C (space group Fd-3m), vacancy-Ge pair (V_C–Ge_C), charge +1, spin 1/2, about C2h symmetry, nucleus: C with 4 C at 1.53 to 1.54 Å, 4.46 Å from the atom with the most spin, mean of 4 alike / r2SCAN on HSE06 geometries (remark: in a test radical the isotropic part was over 25% off the all-electron value) / ¹³C isotropic hyperfine parameter a_iso: 3.68 MHz / dipolar part of the ¹³C hyperfine interaction, (A∥ − A_iso)/2: 0.83 MHz
3C-SiC (space group F-43m), B on C's site next to P on Si's site, 3C polytype, charge +1, spin 1/2, about Cs symmetry, nucleus: C with 4 Si at 1.88 to 1.89 Å, 3.08 Å from the atom with the most spin, mean of 2 alike / PBEsol on HSE06 geometries (remark: probably depends on the cell's size) / ¹³C isotropic hyperfine parameter a_iso: 1.34 MHz / dipolar part of the ¹³C hyperfine interaction, (A∥ − A_iso)/2: 2.51 MHz / integrated spin magnetization in the atom's Voronoi volume: 0.023 electrons